Computed values

When a Na2Mg2Al(PO4)3(1 0 1) slab (Iba2) is calculated with DFT (r2SCAN), the γ_surf is 1.16 J m-2.
We ran r2SCAN+D4 on a Ti2NTe2(0 0 1) slab (I4/mmm) and found that its γ_surf is 0.15 J m-2.
We ran DFT (r2SCAN) on the (0 1 0) facet of LiHfO(AsO4) (Pnma) and found that its γ_surf is 1.00 J m-2.
When an orthorhombic Ni2Si(1 0 0) slab (ISPIN = 1) is calculated with DFT (r2SCAN), the γ_surf is 1.96 J m-2.
We ran DFT (r2SCAN) on the (10-12) surface of ErMg2S3 (P-3m1) and found that its γ_surf is 0.58 J m-2.
We ran DFT (r2SCAN) on the (3 2 1) facet of zirconium indium antimonide (Zr6InSb) (Pm-3) and found that its γ_surf is 1.60 J m-2.
We ran DFT (r2SCAN) on the (010) surface of Al2O3 (Cmc21) and found that its γ_surf is 1.37 J m-2. When Al2O3 (phase not stated) is measured, the mean surface energy is 0.905 J/m² (polycrystal).
We ran DFT (r2SCAN) on a Sr2Mn2OSe2F2(1 0 2) slab (I4/mmm) and found that its γ_surf is 0.72 J m-2.